{"compound": "Si(100)-(2×1), with one OH and one H on each dimer, and every OH on the same side of the row", "system": "surface Si atom (bonded to 3 Si, and to O of the adsorbate; 4.2 Å below the adsorbate-free surface's top heavy atom; one of 4 alike) beside reacted RuO4 (split into O2Ru (on Si) and 2 × O (on Si)), coverage 0.85 per nm²", "method": "HSE06 ΔSCF on r²SCAN+rVV10 geometries", "remark": "its lab check passed, but had no case like this; other products may be lower", "core-level Si 2p3/2 binding energy (from the vacuum level of the adsorbate-free surface, calibrated to one measured line) [eV]": 104.35, "core-level Si 2p3/2 binding-energy shift (relative to the substrate's own line) [eV]": 0.66}
{"compound": "CH₃-terminated amorphous SiO₂ (4.1 Si-CH₃ nm⁻²)", "system": "surface Si atom (bonded to 3 O, and to O of the adsorbate; 2.0 Å below the adsorbate-free surface's top heavy atom) beside reacted HCOOH (turned into C2H5O2 (with CH3 from the slab, on Si)), θ = 0.69 nm⁻²", "method": "r²SCAN ΔSCF on r²SCAN+rVV10 geometries", "remark": "its lab check passed, but had no case like this; one small patch, and a learned potential made the glass; other products may be lower", "core-level Si 2p3/2 binding energy (from the vacuum level of the adsorbate-free surface, calibrated to one measured line) [eV]": 108.00, "core-level Si 2p3/2 binding-energy shift (relative to the substrate's own line) [eV]": -0.09, "initial-state part of the Si 2p3/2 shift (relative to the substrate's own line) [eV]": -0.11, "final-state (screening) part of the Si 2p3/2 shift (relative to the substrate's own line) [eV]": 0.02}